Zn2LaP2 (P-3m1, trigonal)
functional: r2SCAN
bulk modulus K: 83 GPa

BaF (R-3m)
functional: r2SCAN
V_zz at the F nucleus: -0.65 ×10²¹ V/m²
quadrupole asymmetry parameter for fluorine: 0.00

VAlAsO6 (P42nm, tetragonal)
functional: r²SCAN+U
shear modulus: 155 GPa
Young's modulus: 385 GPa
Poisson's ratio (μ): 0.24
ρ_calc: 4.98 g/cc
incompressibility K: 248 GPa
elastic anisotropy index Aᵁ: 0.78

NbHfLaO6 (P-31c, trigonal)
functional: r2SCAN
bulk modulus K: 142 GPa

Sc3Cu4Zn2 (C2/m)
functional: r2SCAN
V_zz at the Zn nucleus: 5.94 ×10²¹ V/m²
quadrupole asymmetry parameter for zinc: 0.10
magnitude of C_Q(Zn): 17.5 MHz
highest-frequency Zn NQR line: 5.25 MHz

In4PdIrSc2 (Amm2, orthorhombic)
functional: r2SCAN
atomic volume: 20.5 Å³/atom

Cr5InS8 (C2/m, monoclinic)
functional: r2SCAN
conduction-band effective mass: 1.80 m₀

Zn8Pd3 (C2/m, monoclinic)
functional: r2SCAN
DOS at E_F: 0.24 per eV per atom

Pt3Ba2O8 (C2/m, monoclinic)
functional: r²SCAN with spin–orbit coupling
spin-splitting energy ΔE (VB): 0.00 meV
spin-splitting parameter α of the valence band: 0.00 eV Å
conduction-electron spin splitting: 0.00 meV
spin-splitting strength α in the conduction band: 0.00 eV Å

ZnPt3Co2 (P4/mmm, tetragonal)
functional: r2SCAN
mean Bader atomic volume of cobalt: 10.0 Å³
mean Bader atomic volume of platinum: 17.2 Å³
mean Bader atomic volume of zinc: 10.1 Å³

Cs2BaNpO5 (Immm)
functional: r²SCAN shifted to the HSE06 gap
n_a(589 nm): 1.90
refractive index n along [010] at λ = 589 nm: 1.95
RI at 589 nm (along c): 1.92

V2BiRb3O8 (P-3m1, trigonal)
functional: r2SCAN
calculated direct band gap with SOC: 3.27 eV

Sc4Ag3Au2 (P-3m1)
functional: r2SCAN
bulk modulus K: 93 GPa

Sn2Ag4Se5 (R-3m, rhombohedral)
functional: r²SCAN+rVV10
mean interband ε″ (800–2500 nm): 13

NpHgBi2O8 (Cmmm, orthorhombic)
functional: r2SCAN
absorptive part of the interband relative permittivity at 3 eV: 5.2
absorptive part of the interband relative permittivity at 5 eV: 5.2

ZrYB4 (P6/mmm, hexagonal)
functional: r2SCAN
V_zz at the Y nucleus: -0.64 ×10²¹ V/m²
quadrupole asymmetry parameter for yttrium: 0.00
V_zz at the Zr nucleus: 3.84 ×10²¹ V/m²
quadrupole asymmetry parameter for zirconium: 0.00
magnitude of C_Q(Zr): 16.3 MHz
highest-frequency Zr NQR line: 4.90 MHz

InY4Te2 (Cmcm, orthorhombic)
functional: r²SCAN+rVV10
plasma energy ħω_p: 2.02 eV
square root of the mean-square Fermi velocity: 2.88 ×10⁵ m/s
ρ_0λ product: 36.7 ×10⁻¹⁶ Ω m²
lowest Drude plasma frequency: 1.45 eV
plasma frequency along the direction where it is highest: 2.46 eV
ρλ along the most favorable axis: 25.9 ×10⁻¹⁶ Ω m²

CuSc2Y (Cmcm, orthorhombic)
functional: r2SCAN
plasma energy ħω_p: 1.22 eV
square root of the mean-square Fermi velocity: 1.39 ×10⁵ m/s
ρ_0λ product: 50.4 ×10⁻¹⁶ Ω m²
lowest Drude plasma frequency: 1.12 eV
plasma frequency along the direction where it is highest: 1.33 eV
ρλ along the most favorable axis: 44.0 ×10⁻¹⁶ Ω m²

Ag2La6CN (P21/c, monoclinic)
functional: r2SCAN
V_zz at the C nucleus: -0.44 ×10²¹ V/m²
quadrupole asymmetry parameter for carbon: 0.82
V_zz at the N nucleus: -0.86 ×10²¹ V/m²
quadrupole asymmetry parameter for nitrogen: 0.10
magnitude of C_Q(N): 0.426 MHz
highest-frequency N NQR line: 0.330 MHz

Y2LaS4 (Cmcm, orthorhombic)
functional: r2SCAN
real part ε_1 of the complex permittivity for 633 nm light: 3.1
imaginary part of the dielectric function at 633 nm: 1.3

Rh2Pd3 (R-3m)
functional: r2SCAN
calculated band gap E_g: 0.00 eV

Cr2NiRbO8 (P-3, trigonal)
functional: r²SCAN+U shifted to the HSE06 gap
calculated absorption onset energy minus bandgap: 0.06 eV
lowest photon energy with direct absorption coefficient α_dir ≥ 10 μm⁻¹: 2.43 eV
direct-transition absorption coefficient α(589 nm): 2.1 per μm
ideal PCE at 0.5 μm absorber thickness (direct transitions only): 20.1 %

Co23Zr6 (Fm-3m, cubic)
functional: r2SCAN
zirconium 4d density of states at the Fermi energy per eV per zirconium atom: 0.62
cobalt 3d density of states at the Fermi energy per eV per cobalt atom: 0.58

NiFeCaAs2 (I-4m2, tetragonal)
functional: r2SCAN
resistivity–mean free path product along the worst axis: 79.0 ×10⁻¹⁶ Ω m²